Relaxed structures from a DFT study of one B atom on free-standing monolayer h-BN with a six-atom hole (one ring)

They can include metastable forms, forms that only their symmetry keeps from distorting, and reference structures, such as a clean host or a free molecule. Many lattices were held, and may come from another functional. Learned potentials proposed many of the starting structures, and made any amorphous part.

A sheet (34 B and 33 N atoms, net moment 1 μB), relaxed in r2SCAN+rVV10:
67
Lattice="14.9898 0 0 -7.4949 12.9816 0 0 0 14" pbc="T T F"
N 3.811 0.687 7.038
N 6.298 0.7 7.028
N 8.795 0.696 7.011
N 11.31 0.676 7.001
B 5.071 1.425 7.028
B 7.54 1.422 7.014
B 10.028 1.424 7.004
B 12.435 1.506 7.003
B 2.811 1.574 7.027
N -0.003 2.817 7.011
N 2.492 2.872 7.014
N 5.026 2.865 7.012
N 7.529 2.864 7
N 10.025 2.862 6.998
N 12.515 2.879 7.003
B -1.164 3.573 7.007
B 1.155 3.555 7.008
B 3.777 3.596 7.005
B 6.28 3.588 6.998
B 8.772 3.594 6.994
B 11.256 3.617 6.997
N -1.247 5.041 7.005
N 1.244 5.019 7
N 3.751 5.016 6.99
N 6.264 5.023 6.983
N 8.761 5.035 6.984
N 11.244 5.053 6.994
B 2.48 5.726 6.991
B 5.003 5.727 6.979
B -2.485 5.771 7.001
B -0.001 5.751 7.002
B 7.514 5.753 6.978
B 9.997 5.791 6.988
N -2.506 7.216 7.005
N -0.001 7.199 7.003
N 2.491 7.17 6.985
N 4.989 7.159 6.966
N 7.5 7.194 6.97
N 9.973 7.239 6.989
B -1.251 7.924 7.009
B 1.245 7.904 6.997
B 3.736 7.869 6.973
B 6.241 7.865 6.963
B -3.758 7.961 7.001
B 8.722 7.983 6.981
N 3.733 9.317 6.974
N 6.217 9.294 6.962
N -3.77 9.394 7.009
N -1.243 9.364 7.019
N 1.258 9.353 7.003
N 8.673 9.451 6.988
B 4.974 9.988 6.972
B -2.505 10.087 7.022
B 0.005 10.074 7.016
B 2.501 10.059 6.993
B 7.403 10.122 6.981
B -5.025 10.21 7.006
N -2.469 11.525 7.033
N 0.039 11.52 7.024
N 2.556 11.512 7.002
N 5.075 11.462 6.988
N -5.019 11.596 7.019
B 6.454 11.681 6.992
B -3.78 12.181 7.031
B -1.225 12.228 7.03
B 1.289 12.232 7.013
B 3.814 12.213 6.997

A sheet (33 B and 33 N atoms), relaxed in r2SCAN+rVV10:
66
Lattice="14.9898 0 0 -7.4949 12.9816 0 0 0 14" pbc="T T F"
N 3.749 0.694 6.996
N 6.239 0.715 6.99
N 8.725 0.715 6.985
N 11.215 0.694 6.982
B 5.018 1.44 6.993
B 7.482 1.437 6.988
B 9.947 1.44 6.984
B 2.775 1.608 6.998
B 12.19 1.607 6.986
N -0.012 2.831 6.995
N 2.471 2.909 7
N 4.987 2.885 6.995
N 7.482 2.883 6.991
N 9.978 2.884 6.988
N 12.494 2.908 6.989
B -1.163 3.587 6.996
B 1.139 3.588 7
B 3.752 3.634 7.001
B 6.239 3.607 6.997
B 8.726 3.607 6.994
B 11.214 3.633 6.993
N -1.256 5.049 7.004
N 1.232 5.05 7.006
N 6.233 5.047 7.006
N 8.732 5.047 7.004
N 3.734 5.055 7.006
N 11.231 5.054 7.003
B -2.491 5.771 7.007
B -0.012 5.773 7.007
B 2.467 5.772 7.008
B 4.981 5.77 7.009
B 7.483 5.761 7.009
B 9.984 5.769 7.008
N -2.508 7.211 7.012
N -0.012 7.215 7.011
N 2.483 7.212 7.011
N 4.977 7.207 7.014
N 7.483 7.207 7.016
N 9.988 7.207 7.015
B -3.747 7.946 7.015
B -1.256 7.934 7.011
B 1.232 7.934 7.01
B 3.723 7.946 7.012
B 6.216 7.902 7.016
B 8.749 7.902 7.017
N -3.755 9.376 7.015
N -1.257 9.371 7.009
N 1.233 9.371 7.006
N 3.73 9.377 7.01
N 6.204 9.374 7.017
N 8.761 9.373 7.018
B 7.483 9.761 7.017
B -2.506 10.092 7.01
B -0.012 10.089 7.003
B 2.481 10.092 7.003
B -4.974 10.188 7.016
B 4.95 10.188 7.01
N -2.511 11.532 7.003
N -0.013 11.534 6.995
N 2.486 11.532 6.994
N -5.054 11.563 7.014
N 5.03 11.564 7.004
B -3.824 12.182 7.005
B -1.268 12.24 6.995
B 1.243 12.24 6.99
B 3.798 12.182 6.993
